{"compound": "a shorted capacitor of polar (Pca21) HfO2 (001) between W(110) electrodes", "system": "8 cation planes thick, bcc W strained to fit the film, abrupt single-domain model, polarization counted from cubic fluorite, with 1/2 N added for each outermost cation at its top interface, polarized away from the top interface", "method": "PBEsol on r2SCAN+rVV10 geometries", "remark": "not checked against measurements; includes any change in the interface's reconstruction", "ΔE(stoichiometric → N-rich interface), with N taken from N2 at 0 K, uncorrected [eV per N added]": -2.15}
{"compound": "short-circuited CoSi2(001)/Hf0.5Zr0.5O2(001)/CoSi2(001) capacitor with a ferroelectric Pca2_1 film and Si-terminated electrodes", "system": "8 cation planes thick, ordered alloy, fluorite-type CoSi2 strained to fit the film, abrupt single-domain model, polarization counted from cubic fluorite, with 1/2 N added for each outermost cation at its top interface, polarized away from the top interface", "method": "RPBE on r2SCAN+rVV10 geometries", "remark": "not checked against measurements; the electrode is strained by up to 5.1%; includes any change in the interface's reconstruction", "ΔE(stoichiometric → N-rich interface), with N taken from N2 at 0 K, uncorrected [eV per N added]": -1.04}